DFT results

According to r2SCAN, Li2LaYSe4 in P2/m has an a of 6.944 Å, a cell length b of 4.180 Å, a lattice constant c of 7.253 Å, a ρ of 4.691 g/cm³, an average nearest-neighbor distance ⟨d_NN⟩ of 2.875 Å and a conventional unit-cell parameter β of 110.4 °.
According to r2SCAN, B3N2P in I-4m2 has an a of 2.785 Å, a lattice constant c of 11.87 Å, a ρ of 3.299 g/cm³, an average nearest-neighbor distance ⟨d_NN⟩ of 1.676 Å, a minimum first-shell distance around P of 1.862 Å and a largest P–ligand distance in the first coordination shell of 1.862 Å.
Measurements on unstrained SnTe (rocksalt, Fm-3m) find a = 6.31 Å. Measurements on unstrained SnTe (β, cubic, Fm-3m) find a density of 6.445 g/cm³. According to PBEsol, rock-salt tin monotelluride (under biaxial strain of +2% in the (111) plane) has an a of 6.313 Å, a ρ of 6.509 g/cm³, an average nearest-neighbor distance ⟨d_NN⟩ of 3.157 Å, a minimum first-shell distance around Sn of 3.157 Å, a largest Sn–ligand distance in the first coordination shell of 3.157 Å and an out-of-plane strain ε_⊥ for the (111) orientation of -2.036 %.
According to r2SCAN, TaGa in P21/m has an a of 3.502 Å, a cell length b of 3.735 Å, a lattice constant c of 5.247 Å, a ρ of 12.87 g/cm³, an average nearest-neighbor distance ⟨d_NN⟩ of 2.517 Å and an average distance d_avg from Ta to the 11 nearest atoms of 2.885 Å.
At the r2SCAN level, RbMg4Sb3 in P4/mmm shows an a of 4.716 Å, a lattice constant c of 11.29 Å, a ρ of 3.623 g/cm³ and an average nearest-neighbor distance ⟨d_NN⟩ of 2.990 Å.
According to PBEsol, RuIrGa2 in P4/mmm has an a of 4.236 Å, a lattice constant c of 3.011 Å, a ρ of 13.30 g/cm³ and an average nearest-neighbor distance ⟨d_NN⟩ of 2.598 Å.
At the r2SCAN level, ordered Cd0.25Hg0.75Te in R3m (pressure: 0.5 GPa) shows an a of 4.630 Å, a lattice constant c of 45.27 Å, a ρ of 7.257 g/cm³ and an average nearest-neighbor distance ⟨d_NN⟩ of 2.832 Å.
At the r2SCAN level, PdCu2 in C2/m (pressure: 4 GPa) shows an a of 7.965 Å, a cell length b of 3.761 Å, a lattice constant c of 5.154 Å, a ρ of 10.41 g/cm³, an average nearest-neighbor distance ⟨d_NN⟩ of 2.540 Å and a minimum first-shell distance around Pd of 2.533 Å.
According to r2SCAN, KMgPCl6 in P312 has an a of 6.386 Å, a lattice constant c of 6.954 Å, a ρ of 2.076 g/cm³, an average nearest-neighbor distance ⟨d_NN⟩ of 2.517 Å, a minimum first-shell distance around P of 2.431 Å and a largest P–ligand distance in the first coordination shell of 2.431 Å.
When unstrained MgTe (β, wurtzite, P63mc) is measured, the density is 3.81 g/cm³. At the r²SCAN+D3(BJ) level, magnesium telluride in R-3m (under biaxial strain of +0.5% in the (0001) plane) shows an a of 4.641 Å, a lattice constant c of 21.26 Å, a ρ of 3.818 g/cm³, an average nearest-neighbor distance ⟨d_NN⟩ of 2.788 Å, a minimum first-shell distance around Mg of 2.788 Å and a largest Mg–ligand distance in the first coordination shell of 2.880 Å.
At the r2SCAN level, IrRhCuSi in F-43m shows an a of 5.860 Å, a ρ of 12.77 g/cm³ and an average nearest-neighbor distance ⟨d_NN⟩ of 2.537 Å.
At the r2SCAN level, ordered Ga0.5Al0.5Sb in R3m (pressure: 4 GPa) shows an a of 4.266 Å, a lattice constant c of 20.89 Å, a ρ of 5.149 g/cm³, an average nearest-neighbor distance ⟨d_NN⟩ of 2.608 Å, a minimum first-shell distance around Sb of 2.604 Å and a largest Sb–ligand distance in the first coordination shell of 2.622 Å.
At the r2SCAN level, K4GaBr5 in I4 shows an a of 10.35 Å, a lattice constant c of 6.582 Å, a ρ of 2.946 g/cm³, an average nearest-neighbor distance ⟨d_NN⟩ of 3.160 Å, a minimum first-shell distance around Ga of 2.786 Å and a largest Ga–ligand distance in the first coordination shell of 3.229 Å.
At the r2SCAN level, RuAgO3 in Pmmm shows an a of 3.074 Å, a cell length b of 3.636 Å, a lattice constant c of 5.347 Å, a ρ of 7.140 g/cm³ and an average nearest-neighbor distance ⟨d_NN⟩ of 1.990 Å.
According to HSE06, YAgSSe in Cmm2 has an a of 9.181 Å, a cell length b of 9.696 Å, a lattice constant c of 4.173 Å, a ρ of 5.504 g/cm³ and an average nearest-neighbor distance ⟨d_NN⟩ of 2.682 Å.
At the r2SCAN level, Ga2AlPAs2 in Imm2 shows an a of 3.961 Å, a cell length b of 3.963 Å, a lattice constant c of 16.78 Å, a ρ of 4.377 g/cm³ and an average nearest-neighbor distance ⟨d_NN⟩ of 2.415 Å.
Measurements on unstrained Bi (arsenic structure, R-3m) find a density of 9.75 g/cm³. Measurements on unstrained Bi (hexagonal axes, R-3m) find a = 4.55 Å. At the r2SCAN level, rhombohedral elemental bismuth in R-3m (+3% strain applied along the [1-100] axis) shows an a of 4.629 Å, a lattice constant c of 12.16 Å, a ρ of 9.433 g/cm³, an average nearest-neighbor distance ⟨d_NN⟩ of 3.052 Å, a minimum first-shell distance around Bi of 3.052 Å and a largest Bi–ligand distance in the first coordination shell of 3.697 Å.
When CO2 (solid, Pa-3) at ambient pressure is measured, the density is 1.54 g/cm³ (194.7 K, initial density of shock-experiment sample). According to HSE06+D3, carbon dioxide in R-3m (pressure: 1.5 GPa) has an a of 5.144 Å, a ρ of 1.824 g/cm³, an average nearest-neighbor distance ⟨d_NN⟩ of 1.162 Å, a minimum first-shell distance around C of 1.162 Å and a largest C–ligand distance in the first coordination shell of 1.162 Å.
According to r2SCAN, SrCuGe3 in I4mm has an a of 4.461 Å, a lattice constant c of 10.03 Å, a ρ of 6.142 g/cm³ and an average nearest-neighbor distance ⟨d_NN⟩ of 2.638 Å.
At the PBEsol level, Ge4S2SeTe in Cm (at 2 GPa) shows an a of 6.867 Å, a cell length b of 3.881 Å, a lattice constant c of 12.80 Å, a ρ of 5.565 g/cm³, an average nearest-neighbor distance ⟨d_NN⟩ of 2.580 Å and a minimum first-shell distance around S of 2.502 Å.
In experiments on unstrained BeO (beta, tetragonal, P42/mnm), the density is 2.69 g/cm³. In experiments on unstrained BeO (β, P42/mnm), a = 4.75, c = 2.74 Å. According to r2SCAN, β-beryllia (under biaxial strain of +3% in the (110) plane) has an a of 4.640 Å, a lattice constant c of 2.764 Å, a ρ of 2.795 g/cm³, an average nearest-neighbor distance ⟨d_NN⟩ of 1.646 Å, a minimum first-shell distance around Be of 1.635 Å and a largest Be–ligand distance in the first coordination shell of 1.690 Å.
At the PBEsol level, CrReFeAl in Pmmm shows an a of 2.945 Å, a cell length b of 3.990 Å, a lattice constant c of 4.191 Å, a ρ of 10.82 g/cm³, an average nearest-neighbor distance ⟨d_NN⟩ of 2.479 Å and an average distance d_avg from Cr to the 14 nearest atoms of 2.688 Å.
At the r2SCAN level, Hf2In2N in R-3m shows an a of 3.250 Å, a lattice constant c of 30.59 Å, a ρ of 10.70 g/cm³, an average nearest-neighbor distance ⟨d_NN⟩ of 2.486 Å, a minimum first-shell distance around N of 2.251 Å and a largest N–ligand distance in the first coordination shell of 2.251 Å.
According to r2SCAN, InGaTe in P3m1 (+2% uniaxial strain along [0001]) has an a of 4.191 Å, a lattice constant c of 5.432 Å, a ρ of 6.274 g/cm³, an average nearest-neighbor distance ⟨d_NN⟩ of 2.938 Å, a minimum first-shell distance around In of 3.010 Å and a largest In–ligand distance in the first coordination shell of 3.165 Å.